cubic aluminium nitride (F-43m) / r2SCAN / r2SCAN electronic dielectric constant 4.25 [measured: electronic permittivity = 4.2 (zinc blende)]
Ag4PbNiO6 (P312) / r2SCAN+U / density 7.93 g/cm^3 / energy above the lowest-energy combination of other phases 73 meV/atom / DOS(E_F) 0.17 per eV per atom